{"compound": "ZrTiNb2N4", "space_group": "C2/m", "method": "PET-MAD-S 1.6 (machine-learned potential)", "bulk modulus [GPa]": 243}